First-principles data

DFT-r2SCAN run on Si transport along the (20-21)/[1-210] symmetric tilt grain boundary in hexagonal close-packed Ru (remark: this method missed its lab check) finished: Em of the Si–vacancy complex on Ru sites, ∥ [1-210] = 1.21 eV, Em of the Si–vacancy complex on Ru sites, ∥ [10-1-4] = 2.42 eV